Simulation summary

SnBiSbTe₄, nanosheet, two layers, parallel, Te over Bi
functional: r2SCAN+rVV10
computed band gap: 0.68 eV

SnSSe, nanosheet, two layers, turned 180°, Se over Se
functional: GLLB-SC
computed band gap: 1.64 eV

In2Ga2P2SbAs in P3m1, 1 + 1 superlattice
functional: PET-MAD-S 1.6 (machine-learned potential)
enthalpy of formation: -0.29 eV atom⁻¹

scandium indium gallium oxide (ScInGa₂O₆) in P-3m1, 1 + 1 superlattice
functional: DFT-PBE
computed band gap: 1.77 eV

molybdenum sulfide (MoS₂), nanosheet, two layers, parallel, S over a hollow
functional: PBE+D3(BJ)
remark: doubtful
ionization potential: 5.35 eV

ordered In₀.₅Ga₀.₅P₀.₂₅As₀.₇₅ in R3m
functional: optB86b-vdW
V/N: 25.4 Å³/atom

Fe2Co2N in P4/mmm
functional: DFT-PBE
a: 3.784 Å
lattice parameter c: 3.683 Å
density ρ: 7.669 g/cm3
⟨dNN⟩: 2.021 Å
average distance from Co to its 2 nearest neighbors: 2.241 Å

Cd3ZnS2Se2 in Pm
functional: DFT-HSE06
computed band gap: 1.62 eV

zirconium sulfide (ZrS₂), nanosheet, two layers, turned 180°, S over S
functional: PBE+D3(BJ)
a: 3.642 Å
⟨dNN⟩: 2.559 Å
thickness d from the bottommost to the topmost atom: 9.197 Å
vertical separation of the two layer centers: 6.276 Å

C15 HfZn₂ in Fd-3m
functional: DFT-PBEsol
enthalpy of formation: -0.23 eV atom⁻¹

YTaO4 in P21
functional: DFT-PBE
effective mass of electrons: 1.61 m₀

ordered Hf₀.₅Zr₀.₅O₂ in Pmma, 2 + 2 superlattice
functional: DFT-PBEsol
density ρ: 6.602 g/cm3
⟨dNN⟩: 2.057 Å
a: 3.986 Å
b-axis length: 3.986 Å
lattice parameter c: 10.57 Å
average distance from Zr to its 6 nearest neighbors: 2.092 Å

BiSbSe₂Te, nanosheet, two layers, parallel, Se over Bi
functional: DFT-HSE06
remark: doubtful: the result may have an error that comes from the set-up or the analysis
ionization potential: 5.90 eV

RbLiS in P4/nmm
functional: DFT-PBEsol
direction-averaged hole mass mh (harmonic mean): 1.044 m₀

sodium lithium zinc telluride (NaLiZn₃Te₄) in F-43m, 2 + 2 superlattice
functional: DFT (LDA)
V/N: 26.5 Å³/atom

ordered Zr₂CSe₀.₅S₀.₅ in P-3m1, 2 + 2 superlattice
functional: MACE-MPA-0 (machine-learned potential)
enthalpy of formation: -1.29 eV atom⁻¹